DFT results

When tetragonal Fe4 K1 Rb1 Se4 (P4/nmm) ((2,2) superlattice) is calculated with PBEsol, the net magnetic moment μ is 1.15 μ_B/atom.

We ran PBEsol+SOC on InB2 (P6/mmm) and found that its formation energy from the elements is 0.52 eV per atom.

We ran PBEsol on tetragonal B1 Cu1 Hg2 S2 Se2 (P$\bar{4}$) ((2,2) superlattice) and found that its volume per atom is 20.4 Å³/atom.

When tetragonal scandium(III) telluride (I4$_{1}$md) is calculated with MS1, the formation energy from the elements is -0.99 eV per atom.

We ran r2SCAN on orthorhombic Ge1 Ti3 (Cmcm) and found that its density is 5.639 g cm⁻³, its mean NN distance is 2.720 Å, its unit-cell parameter a is 5.461 Å, its b-axis length is 10.24 Å, its unit-cell edge length c is 4.555 Å and its average distance from Ge to its 12 nearest neighbors is 2.820 Å.

When tetragonal Co2 Fe1 Ni1 Zr8 (P422) ((1,1) superlattice) is calculated with r2SCAN, the density is 7.221 g cm⁻³, the mean NN distance is 2.693 Å, the unit-cell parameter a is 6.307 Å, the unit-cell edge length c is 5.562 Å, the average distance from Fe to its 10 nearest neighbors is 2.702 Å and the average distance from Ni to its 10 nearest neighbors is 2.752 Å.

We ran r2SCAN on monoclinic C4 Hf1 Nb1 Si2 (Pm) ((2,2) superlattice) and found that its formation energy from the elements is -0.15 eV per atom.

When rhombohedral B1 Ga1 Hf2 (R3m) is calculated with r2SCAN, the volume per atom is 17.5 Å³/atom.